Calculated properties

Ag2 Ba1 Mg1 O8 P2 (space group P-3m1, trigonal) was studied in GGA-PBEsol (remark: doubtful), where its mean distance from the Ag site to its first shell of neighbours equals 2.388 Å.